Computed values

ScTiCu4In2 in P4/mmm was studied in hybrid DFT (HSE06), where its calculated band gap equals 0.00 eV. Within hybrid DFT (HSE06), LiNaAg2Se2 in P-3m1 is found to have a calculated band gap of 0.93 eV. Within r2SCAN+rVV10, hexagonal Mn3Ge in P63/mmc (+1.6% biaxial strain in the (0001) plane) is found to have a calculated band gap of 0.00 eV. In the lab, unstrained Mn3Ge (phase not stated) shows a band gap of 0 eV (a metal, no gap). MgHg5Se4Te2 in P31m was studied in B3PW91, where its calculated band gap equals 0.65 eV. Within hybrid DFT (HSE06), Zr3C in R-3c is found to have a calculated band gap of 0.00 eV. C15 RbBi2 was studied in WC, where its calculated band gap equals 0.00 eV. Experimentally, RbBi2 (Fd-3m) has a band gap of 0 eV (a metal, no gap). Ga8TeSe7 in P3m1 (uniaxially strained by +1.5% along [11-20], zero transverse strain) was studied in B3LYP+SOC, where its calculated band gap equals 1.36 eV. AlGaSe2 in Cm (lattice parameters set to AlGaTe2 values) was studied in DD-PBE0, where its calculated band gap equals 2.08 eV. Within MS-PBEl, ZrNb2W in P4/mmm is found to have a calculated band gap of 0.00 eV. Within WC, Ti3W in Immm is found to have a calculated band gap of 0.00 eV. Y3Pt2Zn in P4/mmm was studied in r2SCAN-L, where its calculated band gap equals 0.00 eV. Within hybrid DFT (HSE06), Mg3BN3 in P4/mmm (-1% biaxial strain parallel to (001)) is found to have a calculated band gap of 1.37 eV. Within AK13, Ba2MgSb2 in Cmc21 is found to have a calculated band gap of 1.71 eV. Hf3GeSn2 in P3m1 was studied in HSE03, where its calculated band gap equals 0.00 eV. Within r2SCANh, In2Ga5As6Sb in R3m is found to have a calculated band gap of 0.48 eV. Sn2SSe3 in Pmn21 was studied in r2SCAN+D3(BJ), where its calculated band gap equals 0.89 eV.